Task: estimate the r²SCAN on r²SCAN+rVV10 geometries result for a free-standing (010) film of 5 cation layers cut from non-polar orthorhombic (Pbcn) ZrO2 (indexed on a 5.0 × 5.6 × 5.2 Å cell, bare) (remark: not checked against measurements).
Answer: energy of the parent bulk crystal relative to the bulk monoclinic (P21/c) phase 125.9 meV per cation

Q: What does LDA on r²SCAN+rVV10 geometries give for a Pca2_1 HfO2 (101) slab in vacuum (7 cation layers) (bulk P ∥ c, clean slab) (remark: not checked against measurements)?
A: The energy of the parent bulk crystal relative to the bulk monoclinic (P21/c) phase is 48.6 meV per cation.

Task: estimate the LDA on r²SCAN+rVV10 geometries result for a free-standing (110) slab of tetragonal (P42/nmc) Hf0.5Zr0.5O2 with 6 cation layers (orientation referred to a 3.6 Å × 3.6 Å × 5.2 Å cell, cation planes alternately Hf and Zr, 2 surface O replaced 1:1 with NH per 26 Å² on each face) (remark: not checked against measurements).
Answer: energy of the parent bulk crystal relative to the bulk monoclinic (P21/c) phase 84.7 meV per cation